formula	space group	functional	shear modulus [GPa]	elastic modulus [GPa]	Poisson ratio	ρ [g cm⁻³]	bulk modulus of elasticity [GPa]	universal anisotropic index
Bi2Ag5O6	#162	r²SCAN	12.6	36.4	0.44	8.47	99.3	2.3
WTi	#59	r²SCAN	71.4	191	0.34	11.9	193	0.15
ZnAu2Pd2La	#65	r²SCAN	38.3	104	0.36	11.7	124	1.1
SrCa2Zn2In2	R-3m	r²SCAN	25.8	61.9	0.20	4.42	32.6	0.49
Au2Rh2Ca7	#44	r²SCAN	19.8	51.5	0.30	5.01	43.1	0.54
Dy4B4O11F2	#15	r²SCAN	72.8	190	0.30	7.25	160	0.27
CsBrO3	#160	r²SCAN	11.5	29.0	0.25	4.30	19.4	0.44
MnCrSi2	#4	r²SCAN	130	320	0.23	5.70	198	0.04